Q: What does ωB97M-V//ωB97X-D3(BJ) give for the gas-phase reaction e + InF3(C2H4) → C2H4⁺ + InF3 + 2e (remark: not checked against measurements)?
A: The thermochemical threshold energy at 0 K is 11.01 eV.

Task: estimate the CCSD(T)//ωB97X-D3(BJ) result for dissociative electron ionisation of an isolated GeH3(CF3) molecule into GeH2(CF3)⁺, atomic hydrogen and 2 outgoing electrons (remark: not checked against measurements).
Answer: thermochemical threshold energy at 0 K 12.10 eV

Q: What does r2SCAN-D4//ωB97X-D3(BJ) give for the gas-phase dissociative electron attachment e⁻ + AlMe2Et → AlMe2 + C2H5⁻ (remark: not checked against measurements)?
A: The thermochemical threshold energy at 0 K is 3.41 eV.

Task: estimate the PBE0-D3(BJ)//ωB97X-D3(BJ) result for the gas-phase dissociative electron attachment e⁻ + GaMe2(CH2SiMe3) → GaMe(CH2SiMe3)⁻ + CH3 (remark: not checked against measurements).
Answer: thermochemical threshold energy at 0 K 2.06 eV